Ag2HgSnSe3S (space group Cm) by DFT-HSE06 → theoretical E_gap 0.60 eV
orthorhombic dicalcium silicide by DFT-HSE06 → theoretical E_gap 0.74 eV [experimental value: band gap 0.9 eV (298 K)]
potassium molybdate (space group C2/m) by DFT-HSE06 → theoretical E_gap 6.02 eV
RhAs2 (space group P21/c) by DFT-HSE06 → theoretical E_gap 0.72 eV [experimental value: optical gap 1.15 eV (powder, 298 K, diffuse reflectance)]